DFT results

| formula | space group | system | method | remark | result |
|---|---|---|---|---|---|
| hexagonal MnCoGe | - | substitutional vanadium on the manganese site, 1 in 12 | PBEsol | doubtful | N(E) within ~0.4 eV of E_F 0.817 states/eV per atom; spin polarization near the Fermi level -11.85 %; net spin magnetization integrated over the cell 30.95 Bohr magnetons; max. atomic spin moment m_s 2.646 Bohr magnetons |
| ZrMoHfTaC2N2 | C2/m, No. 12 | - | PBEsol | - | N(E) within ~0.4 eV of E_F 0.340 states/eV per atom; highest zone-center phonon frequency of the computed cell 666.3 1/cm |
| Zr3Ru4Ga | R-3m | Sn substituting for Ga, 1 in 4 | r2SCAN | - | N(E) within ~0.4 eV of E_F 0.352 states/eV per atom |
| AgCu3 | P4/mmm, No. 123 | - | r2SCAN+SOC | - | N(E) within ~0.4 eV of E_F 0.284 states/eV per atom |
| TiV3Rh4 | I4/mmm, No. 139 | - | PBEsol | - | N(E) within ~0.4 eV of E_F 1.171 states/eV per atom |
| BaInP | Pnma | - | sX-LDA | - | N(E) within ~0.4 eV of E_F 0.169 states/eV per atom |
| Hf5Sn3 | P63/mcm, No. 193 | substitutional niobium on the hafnium site (8-fold site), 1 in 20 | OFR2 | - | N(E) within ~0.4 eV of E_F 0.602 states/eV per atom |
| Au6In | P4/mmm, No. 123 | substitutional magnesium on the indium site, 1 in 4 | r2SCAN+SOC | doubtful: the k-mesh, or the interpolation on it, may be too coarse | N(E) within ~0.4 eV of E_F 0.304 states/eV per atom |
| NbS2 | P-6m2 | As substituting for S (site 3 of 4), 1 in 24 | rVV10 | - | N(E) within ~0.4 eV of E_F 0.741 states/eV per atom |
| RhAu7 | Fm-3m, No. 225 | substitutional silver on the gold site (next to 12 Au), 1 in 28 | optB88-vdW | - | N(E) within ~0.4 eV of E_F 0.600 states/eV per atom |
| Ag2Al | P-62m, No. 189 | neutral antisite silver on the aluminum sublattice (site 2 of 2), 27-atom cell | r2SCAN+SOC | doubtful | N(E) within ~0.4 eV of E_F 0.191 states/eV per atom |
| PdAu4Al | Amm2, No. 38 | substitutional silver on the palladium site, 1 in 6 | PBEsol | - | N(E) within ~0.4 eV of E_F 0.337 states/eV per atom |
| NbMo3 | Immm, No. 71 | - | r2SCAN+SOC | - | N(E) within ~0.4 eV of E_F 0.493 states/eV per atom |
| Y8P3S4 | C2/m | - | HSE12s | - | N(E) within ~0.4 eV of E_F 0.320 states/eV per atom |
| V2W | Fd-3m, No. 227 | - | PBEsol | - | N(E) within ~0.4 eV of E_F 0.671 states/eV per atom |
| TaNb3Al12 | P2/m | neutral Ta-on-Al antisite (site 3 of 6), 32-atom cell | r2SCAN | - | N(E) within ~0.4 eV of E_F 0.252 states/eV per atom |
| Zr6Bi2As | P31m | - | HISS | - | N(E) within ~0.4 eV of E_F 0.551 states/eV per atom |
| Ca2RhIn3 | P63/mmc, No. 194 | neutral vacant rhodium site, 36-atom cell | r2SCAN | - | N(E) within ~0.4 eV of E_F 0.481 states/eV per atom |
| MgScIrPt | P4mm, No. 99 | substitutional zinc on the magnesium site, 1 in 8 | r2SCAN+SOC | - | N(E) within ~0.4 eV of E_F 0.228 states/eV per atom |
| Ti2TaMoCo8 | Pmm2, No. 25 | substitutional zirconium on the titanium site (next to 12 Co, 2 Ta and 2 Ti), 1 in 4 | r2SCAN | doubtful | N(E) within ~0.4 eV of E_F 1.031 states/eV per atom; spin polarization near the Fermi level -19.08 %; net spin magnetization integrated over the cell 22.17 Bohr magnetons; max. atomic spin moment m_s 1.483 Bohr magnetons |
| WMoRuCo5 | Amm2, No. 38 | - | vdW-DF2 | - | N(E) within ~0.4 eV of E_F 0.909 states/eV per atom |
| L12 VRh3 | - | - | HSE06 | - | N(E) within ~0.4 eV of E_F 0.424 states/eV per atom |
| BaAg2Al2 | P4/nmm, No. 129 | - | PBEsol | - | N(E) within ~0.4 eV of E_F 0.628 states/eV per atom |
| La2Cu2O5 | Pbam, No. 55 | substitutional zirconium on the lanthanum site, 1 in 8 | HSE06 | - | N(E) within ~0.4 eV of E_F 0.198 states/eV per atom |
| Co4Ga | I4/m | - | WC | - | N(E) within ~0.4 eV of E_F 1.260 states/eV per atom; spin polarization near the Fermi level -53.07 %; max. atomic spin moment m_s 1.325 Bohr magnetons |
| YPt2Ni3 | P6/mmm, No. 191 | substitutional lutetium on the yttrium site, 1 in 6 | PBEsol | - | N(E) within ~0.4 eV of E_F 1.059 states/eV per atom |
| ScHfIr2 | P4/mmm, No. 123 | substitutional silver on the iridium site, 1 in 16 | PBEsol | - | N(E) within ~0.4 eV of E_F 0.588 states/eV per atom |
| MgPt2AlGa | Fmm2, No. 42 | - | BEEF-vdW | - | N(E) within ~0.4 eV of E_F 0.380 states/eV per atom |
| CaCu2Zn2 | I4/mmm, No. 139 | neutral vacant copper site (6-fold site), 30-atom cell | vdW-DF-cx | - | N(E) within ~0.4 eV of E_F 0.453 states/eV per atom |
| PtAg | Pmmn, No. 59 | substitutional gold on the silver site, 1 in 16 | HSE06 | - | N(E) within ~0.4 eV of E_F 0.329 states/eV per atom |
| SrCaIrRh3 | R3m, No. 160 | - | LDA | - | N(E) within ~0.4 eV of E_F 1.172 states/eV per atom |
| ScHfPt4In2 | P-6m2 | W substituting for Hf, 1 in 4 | r2SCAN-L | - | N(E) within ~0.4 eV of E_F 0.499 states/eV per atom |